DFT results

## β-Ge3N4 in P63/m, neutral Ge vacancy, 28-atom cell, N-rich
PET-OMat-S (machine-learned potential) results
formation enthalpy: 8.62 eV

## Al$_3$Ta$_2$Sc$_2$ in Cmmm, neutral Al on the Sc site, 28-atom supercell, referenced to the pure elements
PET-OMat-S (machine-learned potential) results
formation enthalpy: 0.58 eV

## zinc-blende CdSe
PBEsol results
isotropic aggregate V$_P$: 3.612 km/s
shear sound speed (polycrystalline): 1.666 km/s
Debye temperature from elastic constants: 183.5 K
experimental value: CdSe (P63mc): longitudinal speed of sound = 3.57 km/s (single crystal, low temperature, resonant Brillouin scattering), transverse speed of sound = 1.59 km/s, Debye temperature = 181 K

## Ga$_3$BP$_4$ in R3m, substitutional Si on the P site (site 1 of 4), 25% Si doping
PBE results
calculated max. energy gap near E$_F$: 0.709 eV
calculated energy gap between occupied and unoccupied states: 0.000 eV

## Ga3PAs2 in P63mc, (10-10) surface, 6.8 Å film
HSE06@PBE results
ionization energy: 5.37 eV

## V$_2$Cd$_2$O$_7$(110) in C2/m, 5.5 Å thick film
PBE results
⟨d$_{NN}$⟩: 1.808 Å
slab thickness between the outermost nuclei: 4.387 Å
separation of the closest pair of atoms: 1.702 Å

## ordered Na$_3$BSe$_{2.5}$S$_{0.5}$ in P1
PET-OMat-S (machine-learned potential) results
E$_f$: -0.83 eV atom⁻¹

## L10 AuPd in P4/mmm
PBE results
intraband plasma frequency ω$_p$ (isotropic average): 6.576 eV
Drude ħω_p (ab-plane component): 6.776 eV
Drude plasma energy ħω_p along the c axis: 6.156 eV
direction-averaged resistivity scaling figure of merit (ρ$_{0λ}$): 9.191 10⁻¹⁶ Ω m²
bulk resistivity × MFP, basal plane: 8.221 10⁻¹⁶ Ω m²
out-of-plane (c-axis) ρλ product: 12.03 10⁻¹⁶ Ω m²

## Na6SnWO8 in P2
PBEsol results
calculated max. energy gap near E$_F$: 2.648 eV
calculated energy gap between occupied and unoccupied states: 2.648 eV

## spinel Rh$_2$MgO$_4$, neutral Rh vacancy, cell size N$_{atoms}$ = 28
PBE results
calculated max. energy gap near E$_F$: 0.528 eV
calculated energy gap between occupied and unoccupied states: 0.000 eV

## ordered Ga$_{0.25}$Al$_{0.75}$N(010) in Cm, 4.7 Å thick film
LDA results
remark: doubtful: it includes the strain energy of another functional's geometry
E$_{surf}$: 2.50 J/m^2

## B27 TiSi(001), 10.0 Å thick film
LDA results
E$_{vac}$ − E$_F$: 4.21 eV

## KInTe2 in I4/mcm, (101) surface, 5.5 Å film
MACE-MPA-0 (machine-learned potential) results
E$_{surf}$: 0.15 J/m^2

## MnFeCo2 in P4mm, (110) surface, 3.4 Å film
MEAM (force field) results
E$_{surf}$: 1.90 J/m^2

## In$_5$AlAs$_6$(010) in Cm, 6.4 Å thick film
PBE results
EA: 4.36 eV

## BeGeP2 in I-42d, B substituting for Be, 1 in 8
LDA results
remark: doubtful: it includes the strain energy of another functional's geometry
substitution energy E$_{sub}$: 0.95 eV